First-principles data

PdNiGe₂ in Pmn2₁, No. 31 (biaxially strained by -3.6% in the (001) plane) was studied in PET-OMat-S (machine-learned potential), where its E_strain equals 20.76 meV atom⁻¹ and its avg. in-plane stress (+ = tension) equals -6.021 GPa.
Within PBE0@PBE, Ba₄HfO₆ in R3̄c, No. 167 (biaxially strained by +1% in the (0001) plane) is found to have a calculated direct band gap of 5.344 eV.